Computed values

At the SevenNet-0 (machine-learned potential) level, Li2YbErF8 (lithium ytterbium erbium fluoride) (space group I-4) shows an elastic stiffness coefficient c44 of 28.77 GPa, a VRH Poisson's ratio of 0.355, an aggregate compressional wave velocity VP of 4.488 km s⁻¹, a transverse acoustic velocity vT in polycrystalline form of 2.127 km s⁻¹ and a θD^el of 309.8 K.